First-principles data

Formula; Case; Method; Remark; Total EI cross section (70 eV) [Å²]; Total EI cross section (100 eV) [Å²]; Total EI cross section (200 eV) [Å²]; Total EI cross section (500 eV) [Å²]; Total EI cross section (1000 eV) [Å²]
gaseous MgMe2; name: dimethylmagnesium; binary-encounter-Bethe (BEB) theory on Hartree-Fock orbitals with an ωB97M-V threshold; not checked against measurements; 9.50; 8.92; 6.72; 3.79; 2.26
gaseous Zn(CF3); name: (trifluoromethyl)zinc; binary-encounter-Bethe (BEB) theory on Hartree-Fock orbitals with an ωB97M-V threshold; not checked against measurements; 6.72; 7.14; 6.63; 4.56; 2.99
gaseous SiCpF2; name: (cyclopentadienyl)difluorosilicon; binary-encounter-Bethe (BEB) theory on Hartree-Fock orbitals with an ωB97M-V threshold; not checked against measurements; 14.4; 14.4; 11.8; 7.16; 4.40
gaseous InMe2(OH); name: hydroxodimethylindium; binary-encounter-Bethe (BEB) theory on Hartree-Fock orbitals with an ωB97M-V threshold; not checked against measurements; 11.5; 11.5; 9.47; 5.80; 3.59
gaseous RuMeF; name: fluoro(methyl)ruthenium; binary-encounter-Bethe (BEB) theory on Hartree-Fock orbitals with an ωB97M-V threshold; "not checked against measurements; Hartree-Fock's electronic state may differ from DFT's"; 8.36; 8.43; 7.13; 4.42; 2.75
gaseous AlBr3(thf); name: tribromo(tetrahydrofuran)aluminium; binary-encounter-Bethe (BEB) theory on Hartree-Fock orbitals with an ωB97M-V threshold; not checked against measurements; 24.7; 23.6; 18.3; 10.5; 6.32
gaseous LaI2(OH); name: hydroxodiiodolanthanum; binary-encounter-Bethe (BEB) theory on Hartree-Fock orbitals with an ωB97M-V threshold; "not checked against measurements; Hartree-Fock's electronic state may differ from DFT's"; 17.3; 16.0; 11.9; 6.71; 4.00
gaseous Mg(NH2)(OiPr); name: amido(isopropoxo)magnesium; binary-encounter-Bethe (BEB) theory on Hartree-Fock orbitals with an ωB97M-V threshold; not checked against measurements; 14.8; 14.5; 11.6; 6.82; 4.14